With r2SCAN+U, we obtain for FeCrSeO6 (space group P312) a largest atomic moment of 4.04 μB, a magnetisation of 0.26 T and a lead of parallel spins over the best other order of -82.4 meV per magnetic atom.
Calculations on Li2FeSbO6 (space group R3) with r2SCAN+U (remark: the magnetic order is undecided) yield a largest atomic moment of 2.70 μB, a magnetisation of 0.34 T and a lead of parallel spins over the best other order of 0.0 meV per magnetic atom.
Calculations on Cu2Mn4Se5 (space group Cm) with r2SCAN yield a largest atomic moment of 4.25 μB, a magnetisation of 0.00 T and a lead of parallel spins over the best other order of -120 meV per magnetic atom.
Calculations on CdNi2O3 (space group P-3m1) with r2SCAN+U yield a largest atomic moment of 1.68 μB, a magnetisation of 0.00 T and a lead of parallel spins over the best other order of -54 meV per magnetic atom.